DFT results

ordered Mg₀.₅Zn₀.₅Ag (Fm-3m, cubic), point defect Au_Mg, 1 of 8 replaced; DFT-PBEsol; DOS near EF (about ±0.4 eV): 0.280 states/eV per atom
Sc8SiAs3Te4 (R-3m), neutral Si-on-Te antisite (site 2 of 2), 32-atom cell; HSEsol; DOS near EF (about ±0.4 eV): 0.265 states/eV per atom